r²SCAN+rVV10 predicts that alpha-SnSe (Pnma) (-0.75% uniaxial strain along [001]) has a m_h* (harmonic average over directions) of 0.306 m₀, an energy relative to the unstrained structure of 0.126 meV per atom and an applied uniaxial stress (σ > 0 for tension) of -0.161 GPa. When unstrained SnSe (orthorhombic, distorted NaCl, Pnma) is measured, the hole mass is 0.15 m_e.